{"formula": "BiScSe₃", "sg": "P2₁/m, monoclinic", "case": "spin-unpolarized", "xc": "r2SCAN+rVV10", "ΔE_f [eV per atom]": -1.2}
{"formula": "GdYSc₂O₆", "sg": "Pmc2₁, orthorhombic", "xc": "PBE", "ΔE_f [eV per atom]": -3.5}
{"formula": "CsW8O24", "sg": "P-4m2", "xc": "r2SCAN", "ΔE_f [eV per atom]": -2.3}
{"formula": "AgCd", "sg": "P6̄2m, hexagonal", "lab value": "AgCd (Pm-3m): formation enthalpy -10.9 kJ/mol (298 K)", "xc": "r2SCAN", "ΔE_f [eV per atom]": 0.0}
{"formula": "D019 Fe3Ge", "sg": "P63/mmc", "xc": "r2SCAN", "ΔE_f [eV per atom]": 0.0}
{"formula": "lithium strontium orthosilicate (Li₂SrSiO₄)", "sg": "I4̄2m, tetragonal", "xc": "r2SCAN", "ΔE_f [eV per atom]": -2.9}
{"formula": "Na2GaBO4", "sg": "Pc", "xc": "r2SCAN", "ΔE_f [eV per atom]": -2.2}
{"formula": "TiCr2Si6", "sg": "C222", "xc": "PBE", "ΔE_f [eV per atom]": -0.4}
{"formula": "Li₄B₃N₃Se₂", "sg": "R32, rhombohedral", "xc": "r2SCAN", "ΔE_f [eV per atom]": -1.3}
{"formula": "LiCo6O7", "sg": "P1", "xc": "r2SCAN+U", "ΔE_f [eV per atom]": -1.3}
{"formula": "defect pyrochlore RbNiCrF₆", "sg": "Imma, orthorhombic", "xc": "r2SCAN+U+rVV10", "ΔE_f [eV per atom]": -2.8}
{"formula": "O₄N₃H₉S₂", "sg": "P1, triclinic", "case": "spin-unpolarized", "xc": "r2SCAN+D4", "ΔE_f [eV per atom]": -0.6}
{"formula": "La₄Pt₂Cd₂As₅", "sg": "R3̄m, rhombohedral", "xc": "r2SCAN", "ΔE_f [eV per atom]": -1.3}
{"formula": "Sr₂IrH₅", "sg": "I4mm, tetragonal", "xc": "r2SCAN+rVV10", "ΔE_f [eV per atom]": -0.7}
{"formula": "Ca₄U₂O₉", "sg": "P3̄c1, trigonal", "xc": "r2SCAN", "ΔE_f [eV per atom]": -3.5}
{"formula": "EuIrCu", "sg": "Imma", "xc": "PBE", "ΔE_f [eV per atom]": -0.4}
{"formula": "ScRhBi", "sg": "F4̄3m, cubic", "xc": "r2SCAN", "ΔE_f [eV per atom]": -0.8}
{"formula": "Na₂Ta₃Cl₉", "sg": "C2/m, monoclinic", "xc": "r2SCAN+rVV10", "ΔE_f [eV per atom]": -1.7}
{"formula": "YPd₂B₂", "sg": "C2/c, monoclinic", "xc": "r2SCAN", "ΔE_f [eV per atom]": -0.6}
{"formula": "Tb3BiO6", "sg": "R3", "xc": "r2SCAN", "ΔE_f [eV per atom]": -3.2}
{"formula": "Zr₄IrTe₃", "sg": "P6̄m2, hexagonal", "xc": "r2SCAN", "ΔE_f [eV per atom]": -0.9}
{"formula": "Ba₂TaO₃N", "sg": "Cmc2₁, orthorhombic", "case": "spin-unpolarized", "xc": "r2SCAN", "ΔE_f [eV per atom]": -2.8}
{"formula": "ThMnCoGe₂", "sg": "I4̄m2, tetragonal", "xc": "r2SCAN", "ΔE_f [eV per atom]": -0.5}
{"formula": "MoSi₃N₄F₄", "sg": "P3̄, trigonal", "xc": "r2SCAN+rVV10", "ΔE_f [eV per atom]": -2.1}
{"formula": "Ba2MgP2", "sg": "Ibam", "xc": "PBE", "ΔE_f [eV per atom]": -1.0}
{"formula": "LiAlSiI₄Br₄", "sg": "P2₁3, cubic", "xc": "r2SCAN", "ΔE_f [eV per atom]": -1.0}
{"formula": "Li₇N₂Cl", "sg": "Imm2, orthorhombic", "xc": "r2SCANh", "ΔE_f [eV per atom]": -0.7}
{"formula": "LaTa₂O₆", "sg": "C2/c, monoclinic", "xc": "r2SCAN", "ΔE_f [eV per atom]": -3.2}
{"formula": "HoIn₃", "sg": "Pm3̄m, cubic", "xc": "PBE", "ΔE_f [eV per atom]": -0.4}
{"formula": "copper(I) cyanide (CuCN)", "sg": "R3m, rhombohedral", "lab value": "CuCN (phase not stated): formation enthalpy 96.2 kJ/mol (298 K)", "xc": "HSE06", "ΔE_f [eV per atom]": 0.3}
{"formula": "CaH₂B₂O₅", "sg": "I4̄2m, tetragonal", "xc": "r2SCAN", "ΔE_f [eV per atom]": -2.3}
{"formula": "Ba₃Tm₂O₆", "sg": "R3, rhombohedral", "xc": "r2SCAN", "ΔE_f [eV per atom]": -3.0}